Simulation summary

* a-InGaZnO4 obtained at a quenching rate of 270 K ps⁻¹, Ga atom (neighbours O at 1.77, 1.80, 1.87 and 1.88 Å; nearest metal In at 2.94 Å; 2.42 Å from the defect) at interstitial H (charge +1; as a hydroxyl; nearest metals Ga at 2.4 Å, Ga at 2.6 Å, In at 2.7 Å, In at 2.8 Å and Ga at 2.9 Å): r2SCAN meta-GGA (remark: such values missed their lab check; a learned potential made the glass; the sign means little, as η is near 1) ⁷¹Ga quadrupolar coupling constant C_Q -19.7 MHz, quadrupolar asymmetry parameter ηQ 0.90